HSE06 gives Ce2ThCmO8 (P4/mmm) a calculated lowest direct bandgap of 1.59 eV.